PBE run on CsCl-type IrAl(110) slab, 6.3 Å thick film (remark: doubtful: it includes the strain energy of another functional's geometry) finished: surface energy = 1.98 J/m2